{"compound": "ordered Sr2Al2.5Ga0.5", "space_group": "Amm2", "method": "AM05", "remark": "doubtful: it includes the strain energy of another functional's geometry", "ΔE_mix vs. Cmcm Sr2Ga3 and Cmcm Sr2Al3 [meV per atom]": 3.465}
{"compound": "LaInPo2", "space_group": "Amm2", "method": "HSE06 hybrid DFT", "calculated largest eigenvalue gap in the neighborhood of the Fermi level [eV]": 0.356, "calculated HOMO-LUMO gap [eV]": 0.356}
{"compound": "In7AlPAs7", "space_group": "Pmm2", "system": "neutral indium-site vacancy (V_{In}) (site 4 of 7), 32 atoms/cell", "method": "DFT-LDA", "calculated HOMO-LUMO gap [eV]": 0.000}
{"compound": "Cs3RbAu2P2", "space_group": "Pm", "method": "r2SCAN meta-GGA", "harmonic average of the effective mass of holes over crystal directions [m0]": 1.018}
{"compound": "Hf2RhZn", "space_group": "P4/mmm", "system": "(110) surface, 4.6 Å film", "method": "DFT (PBEsol)", "work function [eV]": 4.27}
{"compound": "Pb3Zn2S2Te3", "space_group": "Cm", "method": "HSE06 hybrid DFT", "calculated energy band gap [eV]": 1.34}
{"compound": "YFBr2", "space_group": "Immm", "system": "sheet, 3 layers", "method": "rev-vdW-DF2", "VBM depth below vacuum [eV]": 7.57}
{"compound": "V6Mo2Mn", "space_group": "C2/m", "method": "DFT-LDA", "DOS within ~0.2 eV of EF [states/eV per atom]": 0.984}